With PET-OMat-S (machine-learned potential), we obtain for Cu2 Ni1 (#63) (lattice parameters set to TiCu2 values) a highest Gamma-point phonon wavenumber of the calculated cell of 168.3 cm⁻¹. Calculations on K2SiF2Cl4 (C2/m) with SevenNet-0 (machine-learned potential) yield a highest Gamma-point phonon wavenumber of the calculated cell of 927.1 cm⁻¹. Calculations on BaSrLaTaO6 (Cm) with DFT-r2SCAN yield a highest Gamma-point phonon wavenumber of the calculated cell of 778.5 cm⁻¹. With MACE-MPA-0 (machine-learned potential), we obtain for Cr4Ga (I4/m) a highest Gamma-point phonon wavenumber of the calculated cell of 265.2 cm⁻¹. Calculations on α-sodium azide with DFT-PBEsol yield a highest Gamma-point phonon wavenumber of the calculated cell of 2177 cm⁻¹. Calculations on Al2 O3 S5 W2 (#44) with DFT-PBEsol yield a highest Gamma-point phonon wavenumber of the calculated cell of 715.5 cm⁻¹. Calculations on Ta3AgAu (I4mm) with EAM (force field) (remark: doubtful: it relaxed to a cell whose proportions differ from the given one's by over 8%) yield a highest Gamma-point phonon wavenumber of the calculated cell of 162.1 cm⁻¹ and an enthalpy of mixing ΔH_mix from the I4/mmm end members Ta3Au2 and Ta3Ag2 of -5.909 meV per atom. Calculations on Mn2Fe4Al3In3 (I4/mmm) with MACE-MPA-0 (machine-learned potential) yield a highest Gamma-point phonon wavenumber of the calculated cell of 274.9 cm⁻¹.